First-principles data

When the gas-phase dissociative electron attachment e⁻ + SbH2(tBu) → SbH2 + tBu⁻ is calculated with r²SCAN-D4//ωB97X-D3(BJ) (remark: not checked against measurements), the thermochemical threshold energy at 0 K is 2.00 eV.

When the isolated neutral Se–In diatomic system (b = 0 trajectory on the lowest electronic state found, as a function of relative translational energy) is calculated with scalar-relativistic CCSD(T) (remark: not checked against measurements), the distance of closest approach (at 1000 eV) is 0.659 Å and the distance of closest approach (at 3000 eV) is 0.4679 Å.

When an m-ZrO2 (-111) slab in vacuum (P21/c, 6 cation layers) (bare, doped with 1 Ti for Zr per 44 Å² cell, dopants in the outermost cation layer) is calculated with r²SCAN+rVV10 (remark: not checked against measurements), the solution energy (taking up rutile TiO2 and giving off monoclinic ZrO2) is 0.226 eV per Ti and the change on doping in the vacuum-level step (face near the dopants minus far face) is 0.20 eV.

When the isolated neutral Ag–Au diatomic system (collision treated classically, repulsive wall only, lowest state found, as a function of relative translational energy) is calculated with scalar-relativistic r²SCAN (remark: not checked against measurements), the momentum-transfer cross section (at 100 eV) is 5.58 Å², the momentum-transfer cross section (at 300 eV) is 3.66 Å², the momentum-transfer cross section (at 1000 eV) is 2.11 Å² and the momentum-transfer cross section (at 3000 eV) is 1.19 Å².

When a Hf atom (bonded to 6 O at 2.02 to 2.22 Å; 2.4 Å from the defect's centre; 1.5 Å into the monoclinic HfO2 from the interface) at an O vacancy (charge -1; spin moment 1 μB; 0.2 Å into the monoclinic HfO2 from the interface) in a stack of monoclinic HfO2(001) on amorphous SiO2 is calculated with r²SCAN ΔSCF on HSE06 geometries (remark: atoms' shifts narrowly missed their lab check; one small model of the interface; the mean of any spin-split line; the frozen core made Hf's shifts 21% too large in test molecules), the core-level Hf 4f binding-energy shift (relative to the mean line inside the monoclinic HfO2 without the defect) is -1.14 eV.

When a Zn atom (neighbours O at 1.92, 1.97, 1.99 and 2.02 Å; nearest metal Zn at 2.71 Å; 2.52 Å from the defect) at interstitial H (charge +1; as a hydroxyl; nearest metals Zn at 2.4 Å, Zn at 2.4 Å, Zn at 2.4 Å, Zn at 2.5 Å and Zn at 2.5 Å) in amorphous indium-zinc oxide (1:5 In:Zn) is calculated with HSE06 ΔSCF on r²SCAN geometries (remark: not checked against measurements; a learned potential made the glass; without the cell's charged background, about 0.2 eV higher per unit of positive charge), the core-level Zn 2p binding-energy shift (relative to its element's mean in the defect-free film) is 0.04 eV.

When a Ga atom (bonded to 4 O at 1.82 to 1.88 Å) in amorphous In-Ga-Zn oxide (In:Ga:Zn = 1:2:1) (defect-free, quenched sample 2) is calculated with HSE06 on r²SCAN geometries (remark: such values missed their lab check; a learned potential made the glass), the quadrupole coupling C_Q of ⁷¹Ga is 11.0 MHz.

We ran rev-vdW-DF2 on scission of SiH2N(CH3)2* into SiHN(CH3)2* and H* on Si-terminated MnP-type RhSi(011) (cell axes ordered b < a < c) (remark: not checked against measurements) and found that its reaction energy (each species adsorbed separately) is 0.06 eV.